HfGeZrTiO8 (space group I-4), +2.4% biaxial strain in the (001) plane
functional: DFT (r2SCAN)
average electron effective mass: 2.72 m0

Mg2CdZn3Te6 (space group P3m1)
functional: DFT-PBEsol
average electron effective mass: 0.10 m0

MgZn6O7 (space group R3m)
functional: PBEsol+D3(BJ)
average electron effective mass: 0.17 m0

ScAlSi2O7 (space group C2), +0.75% biaxial strain in the (100) plane
functional: GLLB-SC
average electron effective mass: 0.71 m0